Q: What does ωB97M-V//r2SCAN+rVV10 give for the reaction O-H* + Hf(NEtMe)4 → O-Hf(NEtMe)3* + HNEtMe (Hf(NEtMe)4 = tetrakis(ethylmethylamido)hafnium) on hydroxylated monoclinic HfO2(-111), with 2.3 terminal OH and 2.3 bridging OH per nm² (1.31 nm² cell) (remark: r2SCAN+rVV10 missed its lab check on barriers)?
A: The ΔE‡ (from the adsorbed state) is 0.24 eV and the ΔETS (vs. separated reactants) is -2.53 eV.